1. CH3OH* → CH2OH* + H* on acac-precovered Rh(111) (1.9 acac/nm²), 1.57 nm² cell, acac: acetylacetonate: rev-vdW-DF2 (remark: not checked against measurements) reaction energy (each species adsorbed separately) 0.17 eV
2. CH3C(CH2)N* → CH3CN* + CH2* on Co-precovered, Si-terminated CoSi2(111) (2.7 Co/nm²), A = 1.12 nm²: rev-vdW-DF2 (remark: not checked against measurements) reaction energy (each species adsorbed separately) 0.58 eV
3. surface reaction HCHO_ads → CH2_ads + O_ads on Mo(110) with 6.2 × 10¹⁴ cm⁻² of preadsorbed I, A = 1.12 nm²: optB88-vdW//rev-vdW-DF2 (remark: not checked against measurements) reaction energy (each species adsorbed separately) -1.73 eV
4. reaction Hf(N(CH3)2)3(NH2)* → Hf(N(CH3)2)3(NH)* + H* on Hf/N-terminated HfN(100): RPBE//rev-vdW-DF2 (remark: this method puts whole depositions too far uphill) reaction energy (each species adsorbed separately) -0.69 eV
5. reaction Zr(CH3)Cp2* → ZrCp2* + CH3* on Si-terminated ZrSi2(021) (axes c < a < b): rev-vdW-DF2 (remark: this method puts whole depositions too far uphill) reaction energy (each species adsorbed separately) -1.15 eV
6. H-terminated Ge(110) (one H per surface Ge atom), etch step (*Ge)(*GeH)2GeH + H(g) → Ge-H-Ge, with the radical bridging the two atoms whose bond has parted (H• breaking the Ge-Ge chain bond), in-plane cell area of 1.36 nm²: r²SCAN+rVV10 (remark: not checked against measurements; the product isn't quite the equation's) reaction energy (from the separated reactants to the product, at the best site found) -0.64 eV
7. Al(CH3CH(CH2)CH3)2(Cp)* → Al(CH3CH(CH2)CH3)2* + (Cp)* on the Al/Ru-terminated RuAl(110) surface: rev-vdW-DF2 (remark: this method puts whole depositions too far uphill; an adsorbate's ring lies on the surface, and has nearly left its metal) reaction energy (each species adsorbed separately) -0.26 eV
8. HfSi(210) surface reaction SiClI2* → SiClI* + I* (Si-terminated slab, cell edges b < c < a): RPBE//rev-vdW-DF2 (remark: not checked against measurements) reaction energy (each species adsorbed separately) -0.22 eV